Simulation summary

Calculations on Ti4MoAl (P4/mmm) with PET-MAD-S 1.6 (machine-learned potential) (remark: doubtful: the cell is unstable against strain in DFT) yield an elastic constant C44 of 39.55 GPa, a Poisson's ratio (Hill average) of 0.361, a longitudinal speed of sound in a polycrystal of 5.673 km/s, a transverse speed of sound in a polycrystal of 2.648 km/s and an elastic Debye temperature of 348.3 K.
Calculations on IBr3 (#2) (external pressure of 1 GPa) with DD-RSH-CAM yield a calculated smallest direct gap of 2.481 eV.
Calculations on ordered AlAs0.2Sb0.8 (#44) with DD-r²SCANH yield a calculated smallest direct gap of 1.648 eV.
With DFT-PBEsol, we obtain for CaMnF6 (calcium manganese fluoride) (#148) (+0.5% equibiaxial strain in (0001)) (remark: without LO-TO splitting) a highest zone-center phonon of 628 cm⁻¹.
With optB88-vdW, we obtain for Ti2Rh intermetallic (#139) (+1% equibiaxial strain in (100)) (remark: without LO-TO splitting) a highest zone-center phonon of 327 cm⁻¹.
With DFT-PBEsol, we obtain for Cu2Te2S (C2/m) (-3% biaxial strain in the (001) plane) a volume of 21.4 Å³ per atom.
With DFT-r2SCAN, we obtain for MoPt3Al2 (P4/mmm) (on the lattice of MoRh3Al2) (remark: without LO-TO splitting) a highest zone-center phonon of 380 cm⁻¹.
With rSCAN, we obtain for full-Heusler Sr2AuBi (same cell size and shape as Sr2AuSb) a calculated band gap of 0.58 eV.
With MACE-MPA-0+D3(BJ) (machine-learned potential), we obtain for Ca2LaNbO6 (calcium lanthanum niobium oxide) (#148) (remark: without LO-TO splitting) a highest zone-center phonon of 724 cm⁻¹.
With r²SCAN+rVV10, we obtain for Mg3IrNi2In3 intermetallic (#189) a density of states within about 0.2 eV of the Fermi level of 0.427 states/eV per atom.
Calculations on Al8NP7 (#115) with DFT-PBEsol yield a lowest optical phonon at the zone centre (negative if imaginary) of 118.9 cm⁻¹.
Calculations on PtAgZn2 intermetallic (#225) with PET-OMAD-S (machine-learned potential) yield a formation energy of -0.32 eV per atom.
Calculations on Na2AgP (sodium silver phosphide) (#63) with DFT-r2SCAN yield a hole mass (harmonic mean over directions) of 0.585 m_e.
Calculations on Ag2HgGeTeS3 (#8) with MACE-MPA-0 (machine-learned potential) yield a shear modulus (Hill average) of 11.68 GPa, a Young's modulus (Hill average) of 31.74 GPa, a highest zone-centre vibration of the computed cell of 311.2 cm⁻¹, an energy of mixing from Ag2HgGeS4 and Ag2HgGeTe4 in the I-42m structure of 10.10 meV/atom, a Poisson's ratio (Hill average) of 0.359 and a longitudinal speed of sound in a polycrystal of 3.059 km/s.
With SevenNet-0 (machine-learned potential), we obtain for MgSc2HfO6 (R3) a shear modulus (Hill average) of 72.17 GPa, a Young's modulus (Hill average) of 187.7 GPa, an elastic constant C11 of 269.6 GPa, an elastic constant C12 of 126.1 GPa, an elastic constant C13 of 100.5 GPa and an elastic constant C33 of 228.1 GPa.
With DFT-r2SCAN, we obtain for Hf2NbIrO8 (Cmm2) (remark: doubtful) an electron effective mass of 0.71 electron masses.